Computed values

formula & symmetry & functional & result \\
\hline
monoclinic Cr4Mo3 & C2/m & DFT (PBEsol) & calculated bandgap energy 0.00 eV \\
hexagonal Ti6MgS2 & P-62m & PET-OMat-S (machine-learned potential) & elastic stiffness coefficient c44 60.08 GPa; Poisson's ratio (Hill) 0.317; aggregate compressional wave velocity VP 6.422 km/s; transverse wave speed cT in a polycrystalline solid 3.322 km/s; θD from elastic constants 441.5 K \\